First-principles data

Q: What does PBEsol on HSE06 geometries give for interstitial H (charge -1; 2.6 Å into the Si from the interface; nearest its centre are H at 0.0 Å, Si at 1.7 Å and Si at 2.4 Å) in a stack of SiO2 on Si(110) (remark: atoms' shifts narrowly missed their lab check; one small model of the interface)?
A: The defect-induced initial-state ΔE<sub>B</sub>(Si 2p) for one atom at a distance of 1.7 Å from the defect center is -0.84 eV, the defect-induced initial-state ΔE<sub>B</sub>(Si 2p) for one atom at a distance of 2.4 Å from the defect center is -0.43 eV, the defect-induced Si 2p XPS binding energy shift in the initial-state approximation for the one atom of the lower-valued of 2 types located 2.5 Å from the center of the defect is -0.54 eV, the defect-induced Si 2p BE shift without final-state effects (one atom 2.5 Å from the defect center, higher signed value of the 2 site types there) is -0.37 eV, the change in Si 2p binding energy on introducing the defect (initial-state model, 2-atom average for the lower-valued of 2 kinds of site 2.6 Å from the defect centre) is -0.55 eV and the defect-induced Si 2p BE shift without final-state effects (one atom 2.6 Å from the defect center, higher signed value of the 2 site types there) is -0.40 eV.

Task: estimate the PBEsol on HSE06 geometries result for interstitial C (charge +1; spin moment 1 μB; 0.9 Å into the 4H-SiC from the interface; nearest its centre are C at 0.0 Å, C at 1.5 Å and C at 1.5 Å) in a stack of 4H-SiC(1-100)/SiO<sub>2</sub> interface structure (remark: atoms' shifts narrowly missed their lab check; one small model of the interface; includes a wider rearrangement of the stack; atoms move off their sites).
Answer: defect-induced Si 2p XPS binding energy shift in the initial-state approximation for the one atom of the lower-valued of 2 types located 2.9 Å from the center of the defect 0.62 eV, defect-induced Si 2p BE shift without final-state effects (one atom 2.9 Å from the defect center, higher signed value of the 2 site types there) 0.85 eV, defect-induced Si 2p XPS binding energy shift in the initial-state approximation for the one atom of the lower-valued of 2 types located 3.0 Å from the center of the defect 0.47 eV, defect-induced Si 2p BE shift without final-state effects (one atom 3.0 Å from the defect center, higher signed value of the 2 site types there) 0.53 eV, defect-induced initial-state ΔE<sub>B</sub>(C 1s) for one atom at a distance of 3.0 Å from the defect center 0.36 eV and defect-induced Si 2p XPS binding energy shift in the initial-state approximation for the one atom of the lower-valued of 2 types located 3.1 Å from the center of the defect 0.77 eV